| compound | space group | functional | remark | enthalpy of mixing ΔH_mix from the P31m end members In₆N₃PAs₂ and Ga₆N₃PAs₂ [meV/atom] |
|---|---|---|---|---|
| InGa₅N₃PAs₂ | Cm | MS-B86bl | doubtful: it includes the strain energy of another functional's geometry | 65.43 |
| In5GaN3PAs2 | Cm | DFT-HSE06 | doubtful: it includes the strain energy of another functional's geometry | -44.05 |